Computed values

- Sr4Cu4Si3Ge5 (Cm): PET-MAD-S 1.6 (machine-learned potential) (remark: doubtful: this method may have relaxed the cell to another structure than the given one) energy of mixing from SrCuSi2 and SrCuGe2 in the Cmcm structure 8.444 meV/atom